First-principles data

With LC-ωPBE-D3(BJ)/SMD//B3LYP-D4, we obtain for InCl2(H2O)–SbH2 + H3O⁺(aq) (In–Sb acid hydrolysis, InSb cluster model) (with 3 extra water molecules treated explicitly, 1 mol L⁻¹ etchant, via hydrolysis) (remark: this method missed its lab check; includes the metal's uptake of water; the metal may hold too few waters) a Gibbs energy of the reactant complex relative to the separated reactants (25 °C) of 30.1 kJ/mol, a Gibbs energy of the first transition state relative to the separated reactants (2 H transfers, 25 °C) of 90.2 kJ/mol, a Gibbs energy of the intermediate relative to the separated reactants (with the bond whole and no new group other than water on the metal, 25 °C) of 33.3 kJ/mol and a Gibbs energy of the product complex relative to the separated reactants (25 °C) of 33.3 kJ/mol. With LC-ωPBE-D3(BJ)/SMD//B3LYP-D4, we obtain for the reaction of the silicon oxynitride model cluster Si(NH2)(OH)2-OSiH3 with HF and H3O⁺ in water to break the Si–O bond (reactants plus 3 explicit H2O, preformed etchant complex conc. 1 M, associative mechanism) (remark: this method missed its lab check) a Gibbs energy of the reactant complex relative to the separated reactants (25 °C) of -21.0 kJ/mol, a Gibbs energy of the first transition state relative to the separated reactants (Si-F forms, 25 °C) of -2.4 kJ/mol, a Gibbs energy of the intermediate relative to the separated reactants (adduct, 25 °C) of -55.5 kJ/mol, a Gibbs energy of the second transition state relative to the separated reactants (Si-O breaks and H transfer, 25 °C) of -4.4 kJ/mol and a Gibbs energy of the product complex relative to the separated reactants (25 °C) of -31.4 kJ/mol. With r2SCAN-D4/SMD//B3LYP-D4, we obtain for the aqueous cleavage of the Ge-Ge bond of GeH(GeH3)F-GeH3 (a cluster model of germanium) by HF2⁻ (3 further explicit waters, etchant at 1 mol/L, associative path) (remark: this method missed its lab check) a Gibbs energy of the reactant complex relative to the separated reactants (25 °C) of 29.2 kJ/mol, a Gibbs energy of the first intermediate relative to the separated reactants (adduct, 25 °C) of 20.5 kJ/mol, a Gibbs energy of the second intermediate relative to the separated reactants (with the bond broken and a new group on the center, 25 °C) of 120.1 kJ/mol, a Gibbs energy of the third transition state relative to the separated reactants (2 H transfers, 25 °C) of 127.8 kJ/mol and a Gibbs energy of the product complex relative to the separated reactants (25 °C) of 4.6 kJ/mol. Calculations on the oxidation of the Si-Si bond in the silicon cluster model Si(SiH3)2(OH)-SiH3 by H2O2 in aqueous solution (3 more waters included explicitly, 1 mol dm⁻³ etchant, oxidation proceeds stepwise) with ωB97M-V/SMD//B3LYP-D4 (remark: this method missed its lab check) yield a Gibbs energy of the reactant complex relative to the separated reactants (25 °C) of 23.1 kJ/mol, a Gibbs energy of the intermediate relative to the separated reactants (adduct, 25 °C) of 82.6 kJ/mol, a Gibbs energy of the second transition state relative to the separated reactants (Si-O forms, Si-Si breaks, O-O breaks and 3 H transfers, 25 °C) of 103.2 kJ/mol and a Gibbs energy of the product complex relative to the separated reactants (25 °C) of -497.7 kJ/mol.